First-principles data

| formula | space group | functional | density of states within about 0.2 eV of the Fermi level [states/eV per atom] |
|---|---|---|---|
| Sn4C3Ge | P-4m2 | PBEsol | 0.178 |